DFT results

SrCa4Mg (space group P4/mmm) by HSE06 -> density of states N(E) averaged over approximately EF ± 0.2 eV 0.810 states/eV per atom, Voigt–Reuss–Hill shear modulus 9.79 GPa, Hill Young's modulus EH 24.70 GPa, C11 30.22 GPa, C12 8.25 GPa, C13 15.14 GPa
C7H3ClN2O2 (space group P-1), -0.8% uniaxial strain along [010] by r2SCAN+D3(BJ) -> E_strained − E_unstrained 0.048 meV per atom, tension-positive uniaxial stress -0.064 GPa
VAu3 (space group P6_3/mmc) by r2SCAN -> magnetic moment 0.00 μ_B/atom
xenon difluoride (space group I4/mmm), +0.75% uniaxial strain along [001] by r2SCAN+D3(BJ) -> harmonic mean of the directional hole effective masses 1.519 m_e
MgCd2Y3Au2Ag (space group Amm2), Amm2 order with 33% unlike pairs by HSE06 (remark: doubtful: it includes the strain energy of another functional's geometry) -> energy relative to the Amm2 ordering with 67% unlike pairs 5.379 meV per atom
ordered Cd0.8Zn0.2S0.8Te0.2 (space group Imm2) by PET-OMAD-S (machine-learned potential) -> bulk modulus 57 GPa
In4AlN4As (space group R3m), +2.4% uniaxial strain along [0001], other dimensions held by r2SCAN (remark: doubtful) -> E_strained − E_unstrained 6.637 meV per atom
MnFe2CoNi (space group Fmm2), -1% uniaxial strain along [010] by PBEsol -> maximum first-shell Fe–neighbour separation r_max 2.431 Å, average lateral strain 0.388 %
Cu3NbSeTe3 (space group R3m) by PBEsol -> formation enthalpy -0.31 eV/atom
ordered Cd0.5Mg0.375Zn0.125S0.25Te0.75 (space group Cm) by r2SCAN -> CBM effective mass 0.16 m_e
BaNiGe2 (space group Cmcm) by SevenNet-l3i5 (machine-learned potential) -> formation enthalpy -0.49 eV/atom
Cs2LiMnH6 (space group P-3m1) by LDA -> magnetic moment 0.20 μ_B/atom
TiSnPtTe6 (space group Cm), -2.4% biaxial strain in the (010) plane by r2SCAN+rVV10 -> density of states N(E) averaged over approximately EF ± 0.2 eV 0.179 states/eV per atom, E_strained − E_unstrained 6.695 meV per atom, mean biaxial stress (tension positive) -1.550 GPa
SnZn5Te6 (space group P3m1) by r2SCAN -> formation enthalpy -0.45 eV/atom
Cr2ZrS4 (space group C2/m), spins alternating (001) planes by r2SCAN -> magnetic moment 0.00 μ_B/atom
SOBr2 (space group P2_1/c), at 1 GPa by r2SCAN+D3(BJ) -> calculated direct band gap 2.849 eV
HfFe2In (space group P4/mmm) by PBEsol -> density of states N(E) averaged over approximately EF ± 0.2 eV 1.019 states/eV per atom, mean Fermi velocity ⟨vF⟩ 1.699 10⁵ m/s, DOS spin polarization near EF -78.03 %, largest on-site spin moment 0.638 μB, magneto-crystalline anisotropy energy (MAE) per volume (positive values favour an easy axis) 0.281 MJ/m³, atomic orbital magnetic moment (most magnetic element) 0.030 μB
HgPbZn2S3Se (space group Cm), on the lattice of CdHgZn2S3Se by TASK -> calculated direct band gap 2.237 eV
Cs4Mg2Cd2Sb3As (space group Fmm2), at 1.5 GPa by HSE06 -> calculated direct band gap 0.976 eV
neptunium monophosphide (space group Fm-3m) by PET-OMat-S (machine-learned potential) -> bulk modulus 64 GPa
AgAu3Sn (space group C2/c) by LDA (remark: doubtful: it includes the strain energy of another functional's geometry) -> formation enthalpy -0.08 eV/atom
Al5NAs2P2 (space group R3m) by PET-OMat-S (machine-learned potential) -> C44 34.49 GPa, Voigt-Reuss-Hill Poisson ratio ν_VRH 0.331, empirical Vickers hardness estimate 4.699 GPa, longitudinal sound velocity vl (polycrystalline) 6.369 km s⁻¹, aggregate shear-wave velocity VS 3.198 km s⁻¹, Debye temperature from elastic constants 395.5 K
ordered Cd0.5Zn0.5Se0.25Te0.75 (space group Fmm2), C2 order by HSE06 -> ΔE vs. Fmm2 order -0.081 meV per atom
NbMnAl (space group P6_3/mmc), spins alternating (0001) planes by HISS (remark: doubtful) -> energy referenced to the solution from a ferromagnetic initial guess 470.5 meV per Mn atom
Cd3Sn3Se5Te (space group C2/m) by PBEsol -> V/N 25.0 Å³/atom
RuPt3 (space group Pm-3m) by OFR2 -> density of states N(E) averaged over approximately EF ± 0.2 eV 1.492 states/eV per atom, mean Fermi velocity ⟨vF⟩ 3.376 10⁵ m/s
PdGe4 (space group P3_121) by r2SCAN -> V/N 18.2 Å³/atom
Mn5CuGe2 (space group Amm2), -2% uniaxial strain along [010] by HSE06 -> magnetic moment 2.48 μ_B/atom
L10 PtMn, +2.25% uniaxial strain along [100], other dimensions held by HISS -> E_strained − E_unstrained 6.220 meV per atom, tension-positive uniaxial stress 5.450 GPa
SnPb4S3Se2 (space group I4/mmm) by PBE0 -> calculated direct band gap 0.829 eV
Ba2ZnAsBi (space group P2_1/m) by HSE06 -> shortest center-to-vertex distance in the Bi coordination polyhedron 2.795 Å, maximum first-shell Bi–neighbour separation r_max 2.795 Å
ordered YAs0.5Sb0.5 (space group R-3m) by SevenNet-l3i5 (machine-learned potential) (remark: without LO-TO splitting) -> highest phonon wavenumber at q = 0 (without LO–TO splitting) 159 cm⁻¹